DFT results

crystal; space group; functional; result
Pb5Zr3Ti2O15; Cmm2; HSE06 hybrid DFT; computed band gap 3.38 eV
TaNbSn4; I4/mcm; r2SCAN meta-GGA; states at Fermi level with spin-orbit coupling 0.43 per eV per atom
MgPdZn₂Ga; Cmcm, #63; r2SCAN meta-GGA; "interband ε2 (0.5 eV) 41; interband ε2 (0.75 eV) 37; interband ε2 (1 eV) 38; interband ε2 (1.25 eV) 36; interband ε2 (1.5 eV) 25; interband ε2 (2 eV) 26"
Y₂MgRh₄As₃; P-4m2, #115; r2SCAN meta-GGA; "electrons per atom (filled shells, Y 4d) 2.0; band centre from the Fermi level (filled shells, Y 4d) -2.80 eV; electrons per atom (filled shells, Rh 4d) 8.4; band centre from the Fermi level (filled shells, Rh 4d) -2.84 eV; electrons per atom (filled shells, As 4s) 1.5; band centre from the Fermi level (filled shells, As 4s) -12.20 eV"